Calculated properties

Crystal & Space group & Case & Functional & Remark & Result & experiment \\
\hline
CoZnO3 & R-3 & +1% uniaxial strain along [0001] & DFT (r2SCAN) & - & net magnetic moment 0.20 μB per atom & - \\
HfSiN$_2$O & Cc, #9 & - & DFT (PBEsol) & - & mean distance from the Hf site to its 4 nearest neighbours 2.048 Å & - \\
Zr9Cr4Fe & P63/mmc & - & DFT (PBE) & - & lattice constant a 8.709 Å; lattice constant c 8.003 Å & - \\
GaY$_5$N$_6$ & P-6m2, #187 & - & MACE-MPA-0+D3(BJ) (machine-learned potential) & without LO-TO splitting & highest zone-center phonon frequency 625 cm⁻¹ & - \\
Pd6GeSi2 & P-6 & at 3 GPa & PW91 & - & volume 14.6 Å³ per atom & - \\
Ga$_2$Y & P6/mmm, #191 & uniaxially strained by -3% along [0001] & DFT (PBEsol) & - & density of states within about 0.2 eV of the Fermi level 0.498 states/eV per atom; mean Fermi velocity 5.705 10⁵ m/s & - \\
TaYO$_4$ & P-4m2, #115 & P = 2.5 GPa & HSE06@PBE & - & calculated band gap 4.41 eV & TaYO4 (phase not stated): optical gap = 5.1 eV (undoped, absorption and luminescence spectra) \\
NiZrSi$_2$ & Pmn2$_1$, #31 & -1.5% (010) biaxial strain, out-of-plane dimension fixed & SCAN & - & density of states within about 0.2 eV of the Fermi level 0.263 states/eV per atom & - \\
ordered Hf$_{1.5}$Zr$_{0.5}$N & Imma, #74 & - & DFT (LDA) & doubtful: it includes the strain energy of another functional's geometry & formation energy -1.66 eV per atom & - \\
α-cristobalite SiO2 & P41212 & - & Tersoff (force field) & - & energy relative to the Cmcm structure -80.14 meV/atom & - \\
InGaBiCl & P3m1 & - & rev-vdW-DF2 & - & density of states within about 0.2 eV of the Fermi level 0.337 states/eV per atom & - \\
HfO$_2$ & I4$_1$/amd, #141 & at the lattice parameters of TiO$_2$ & DFT (r2SCAN) & - & calculated smallest direct gap 5.266 eV & unstrained HfO2 (phase not stated): smallest direct gap = 5.9 eV \\
SrBaTe$_2$O$_6$ & Pm, #6 & +1% biaxial strain parallel to (001) & SevenNet-l3i5+D3(BJ) (machine-learned potential) & - & volume 17.8 Å³ per atom & - \\
Ag$_2$TaTi & P4/mmm, #123 & - & PET-OMat-S (machine-learned potential) & - & bulk modulus 125 GPa & - \\
NiCoSi$_4$ & P4/mmm, #123 & uniaxially strained by -1% along [001] & DFT (PBE) & - & volume 13.0 Å³ per atom & - \\
GaZnPS & R3m, #160 & -1% biaxial strain parallel to (0001) & DFT (LDA) & - & energy relative to the unstrained cell 2.427 meV/atom; mean in-plane stress, positive in tension -1.961 GPa & - \\